DFT results

When Y₆BiSe₅ in C2/m is calculated with r²SCAN+rVV10, the mean Bader charge (Y) is 1.69 e, the mean Bader charge (Bi) is -1.76 e and the mean Bader charge (Se) is -1.67 e.

We ran DFT (r2SCAN) on CuAuSe₂S₂ in P2₁/m and found that its mean Bader charge (Cu) is 0.51 e, its mean Bader charge (Au) is 0.27 e, its mean Bader charge (Se) is -0.05 e and its mean Bader charge (S) is -0.34 e.